[r²SCAN] H_i near the SiO2/Si0.75Ge0.25(001) interface, Si0.75Ge0.25 strained to Si, 0.9 Å into the Si0.75Ge0.25 from interface 2, 2 Si neighbours at charge +1, 1 Si at charge -1 (remark: one site in one model; the same calculation in HSE06 missed its lab check): effective correlation energy U_eff at charge state 0 = -0.24 eV